Computed values

ωB97X-D3(BJ) predicts that gaseous TiCp(NH2)2 (name: diamido(cyclopentadienyl)titanium) has a length of the shortest bond between central Ti and ligand C of 2.351 angstrom, a center-to-ligand d<sub>max</sub>(Ti–C) of 2.375 angstrom, a distance between the central Ti atom and a coordinating N atom of 1.923 angstrom, a min ∠(Cp–Ti–N) of 120 deg, a widest Cp-Ti-N bond angle of 123 deg and a θ_N-Ti-N of 117 deg.
PBE0-D3(BJ) gives gaseous Ti(MeCp)Cl3 a r<sub>min</sub>(Ti–C), centre to ligand of 2.331 angstrom, a longest titanium-carbon distance from centre to ligand of 2.352 angstrom, a Ti-L bond length (L bound through Cl) of 2.214 angstrom, an intrinsic atomic orbital (IAO) charge of the central Ti atom of 1.19 e and a net Bader charge on the Ti center of 1.98 e.
ωB97X-D3(BJ) gives gaseous Ti(C5Me5)(OMe)2 (name: dimethoxo(pentamethylcyclopentadienyl)titanium) a length of the shortest bond between central Ti and ligand C of 2.323 angstrom, a center-to-ligand d<sub>max</sub>(Ti–C) of 2.343 angstrom, a distance between the central Ti atom and a coordinating O atom of 1.820 angstrom, a C5Me5-Ti-O angle of 123 degrees and a θ_O-Ti-O of 114 deg.
ωB97X-D3(BJ) predicts that gaseous TiCp(OMe)⁺ (doublet, cation of: (cyclopentadienyl)(methoxo)titanium) has a length of the shortest bond between central Ti and ligand C of 2.265 angstrom, a center-to-ligand d<sub>max</sub>(Ti–C) of 2.348 angstrom, a distance between Ti and O of 1.749 angstrom and a ∠(Cp_cent–Ti–O) of 168 deg.